1. clean (111) surface of copper, surface Cu atom (bonded to 9 Cu, and to Cl and Hf of the adsorbate; 0.1 Å above the adsorbate-free surface's top heavy atom; one of 3 alike) beside intact adsorbed HfCl4, adsorbed at a surface density of 1.14 × 10¹⁴ per cm²: r2SCAN on r2SCAN+rVV10 geometries initial-state Bader charge of Cu (no core hole) 0.11 e, Bader atomic charge q(Cu) in the core-hole final state, hole charge counted 0.62 e, max–min spread in initial-state Cu 2p3/2 chemical shifts among like atoms 0.08 eV